DFT results

Cs2Y2Hg2Se5S in Amm2, orthorhombic
functional: WC
remark: doubtful: it includes the strain energy of another functional's geometry
energy of mixing from CsYHgSe3 and CsYHgS3 in the Cmcm structure: 0.306 meV/atom